Crystal; Space group; System; Method; Remark; Result
Sc3Rh2In3; P-62m; Ru substituting for Rh, 1 in 6; rev-vdW-DF2; doubtful: it includes the strain energy of another functional's geometry; substitution energy 1.06 eV
cubic intermetallic Ta₃Nb₄Mo; Im3̄m, No. 229; -; PET-OMat-S (machine-learned potential); -; incompressibility 185 GPa
Fe7Co; Fm-3m; -; MEAM (force field); -; "ΔE_mix vs. Fm3̄m Fe and Fm3̄m Co -50.14 meV atom⁻¹; ν (Hill average) 0.371"
monoclinic intermetallic Sr₃PdCu; P2₁/m, No. 11; (010)-oriented surface, 8.3 Å slab; r2SCAN; -; E_surf 0.66 J/m^2
rhombohedral TiNa₂TeO₆; R3̄, No. 148; (112̄0)-oriented surface, 10.8 Å slab; LDA; doubtful: it includes the strain energy of another functional's geometry; E_surf 1.33 J/m^2
La4N2Se3; C2/c; P substituting for N, 1 in 8; DD-RSH-CAM+SOC; -; "calculated maximum gap around the Fermi energy 2.108 eV; calculated occupied-unoccupied gap 2.108 eV"
FeCo4Pt; P6/mmm; -; BEEF-vdW; doubtful: it includes the strain energy of another functional's geometry; formation enthalpy 0.00 eV per atom
cubic Laves phase Rh₂Pu; -; Ni_Rh defect, sublattice concentration 1/16; r2SCAN; doubtful: it includes the strain energy of another functional's geometry; substitution energy -1.46 eV
cubic intermetallic LaYCu₂; Fm3̄m, No. 225; Ni_Cu defect, sublattice concentration 1/16; AM05; -; near-Fermi-level density of states (DOS, window half-width ≈ 0.4 eV) 0.889 states/eV per atom
cubic intermetallic MoFe₂Al; Fm3̄m, No. 225; (110)-oriented surface, 8.2 Å slab; LDA; not the ground state; magnetic moment 0.00 μB per atom
monoclinic Cd₂PbSeTe₂; Cm, No. 8; (010)-oriented surface, 11.3 Å slab; PBEsol; -; E_surf 0.23 J/m^2
tetragonal intermetallic V₅MnFe₄; P4/mmm, No. 123; -; SevenNet-0 (machine-learned potential); without LO-TO splitting; maximum zone-center phonon frequency (no LO-TO splitting) 264 1/cm
tetragonal barium strontium lead oxide BaSr₂PbO₅; P4̄2m, No. 111; -; HSE06; -; "calculated density 5.697 g cm⁻³; average nearest-neighbor distance 2.299 Å; a 5.512 Å; c-axis length 5.754 Å; mean interatomic distance between barium and its 6 nearest neighbouring atoms 2.713 Å; mean interatomic distance between strontium and its 6 nearest neighbouring atoms 2.617 Å"
trigonal intermetallic Fe₇Co₂; P3̄m1, No. 164; (101̄0)-oriented surface, 13.7 Å slab; r2SCAN; -; "near-Fermi-level density of states (DOS, window half-width ≈ 0.2 eV) 0.492 states/eV per atom; near-E_F spin polarization -41.46 %; largest atomic spin magnetic moment 3.115 μ_B"
orthorhombic barium silver vanadium sulfide BaAg₂VS₄; I222, No. 23; (010)-oriented surface, 10.5 Å slab; EV93; -; work function φ 4.40 eV
rhombohedral Hf₂CSn; R3̄m, No. 166; -; PBEsol; -; near-Fermi-level density of states (DOS, window half-width ≈ 0.4 eV) 0.461 states/eV per atom
tetragonal intermetallic Sc₂HfZrRh₁₂; I4/mmm, No. 139; -; PET-OMat-S (machine-learned potential); -; "polycrystalline shear wave velocity 2.948 km/s; Θ_D (elastic) 395.4 K"
hexagonal Si₃C; P6̄m2, No. 187; -; PBEsol; -; volume 14.9 A^3/atom
RhCu4Zn5; P4/mmm; (101) surface, 11.6 Å film; r²SCAN+SOC; -; calculated E_g 0.00 eV
monoclinic yttrium palladium silicide Y₃Pd₂Si₃; P2₁/m, No. 11; -; BEEF-vdW; -; near-Fermi-level density of states (DOS, window half-width ≈ 0.4 eV) 0.471 states/eV per atom
tetragonal ZnHg₄SeTe₄; I4̄, No. 82; Ga_Hg defect, sublattice concentration 1/12; PET-OMat-S (machine-learned potential); -; substitution energy -0.36 eV
BaPt4Al4; -; (101) film, about 8 Å thick (on the ordered crystal's own axes), with In for the outermost Al; LDA; -; near-Fermi-level density of states (DOS, window half-width ≈ 0.2 eV) 0.481 states/eV per atom
monoclinic Hg₈Se₃STe₄; C2, No. 5; -; r2SCAN; -; "calculated density 7.726 g cm⁻³; average nearest-neighbor distance 2.695 Å; a 8.995 Å; lattice parameter b 12.67 Å; c-axis length 8.995 Å; angle β between the conventional lattice vectors a and c 90.01 °"
ZrPtPd2; Cmcm; -; r2SCAN; -; near-Fermi-level density of states (DOS, window half-width ≈ 0.2 eV) 0.271 states/eV per atom
tetragonal intermetallic Fe₂Al₃; I4/mmm, No. 139; (001)-oriented surface, 21.4 Å slab; PBEsol; -; E_surf 1.26 J/m^2
YMoN3; P21/m; (110) surface, 6.0 Å film; PET-MAD-S 1.6 (machine-learned potential); -; E_surf 0.96 J/m^2
Zr2Sn2S7Se; Pm; sheet, 1 layer; r²SCAN+D3(BJ); -; harmonic average of the effective mass of holes over crystal directions 0.406 m_e
monoclinic Bi₂PbCaAs₂O₁₂; C2, No. 5; -; MACE-MPA-0 (machine-learned potential); -; incompressibility 88 GPa
hexagonal yttrium scandium gallium oxide Y₂ScGa₃O₉; P6₃, No. 173; -; HSE06; -; formation energy referenced to the P63cm phases of YGaO₃ and ScGaO₃ -0.370 meV atom⁻¹
orthorhombic Cu₃SbTe₄; Pmn2₁, No. 31; Mo_Sb defect, sublattice concentration 1/4; r2SCAN; -; near-Fermi-level density of states (DOS, window half-width ≈ 0.4 eV) 0.373 states/eV per atom
rhombohedral intermetallic MgSc₄PdCu₂; R3̄m, No. 166; (112̄0)-oriented surface, 11.7 Å slab; optPBE-vdW; -; work function φ 3.75 eV
trigonal intermetallic SrAu₂AgZn₂; P3̄m1, No. 164; -; HSE06; -; near-Fermi-level density of states (DOS, window half-width ≈ 0.2 eV) 0.344 states/eV per atom